Simulation summary

ScBC, film, in (11-20) orientation,, ~7 Å thick
functional: optB88-vdW
electronic DOS in a window of about ±0.2 eV centered on the Fermi energy: 0.431 states/eV per atom

ThCr2Si2-type Co₂BaAs₂, (101) face, 11.4 Å slab
functional: LDA
electronic DOS in a window of about ±0.2 eV centered on the Fermi energy: 0.849 states/eV per atom
largest local spin magnetic moment μ_spin: 0.005 μB

Heusler AlMn₂V, (110) face, 8.1 Å slab
functional: r2SCAN
remark: doubtful
electronic DOS in a window of about ±0.2 eV centered on the Fermi energy: 0.545 states/eV per atom
spin polarization near the Fermi level: 1.74 %
largest local spin magnetic moment μ_spin: 3.236 μB

Nb4As3P [Cm], (010) surface, 5.1 Å film
functional: PBEsol
electronic DOS in a window of about ±0.2 eV centered on the Fermi energy: 0.830 states/eV per atom

HfVO4 [P-421m], (100) surface, 9.3 Å film
functional: WC
remark: doubtful
electronic DOS in a window of about ±0.2 eV centered on the Fermi energy: 0.189 states/eV per atom

PbSiGe₂ [P3m1]
functional: PBE
electronic DOS in a window of about ±0.2 eV centered on the Fermi energy: 0.151 states/eV per atom

Nb₂TaCN₂ [Immm]
functional: LDA
electronic DOS in a window of about ±0.2 eV centered on the Fermi energy: 0.419 states/eV per atom

BiInIr [F-43m]
functional: PW91
electronic DOS in a window of about ±0.2 eV centered on the Fermi energy: 0.454 states/eV per atom
Fermi velocity averaged over the Fermi surface: 6.957 10⁵ m/s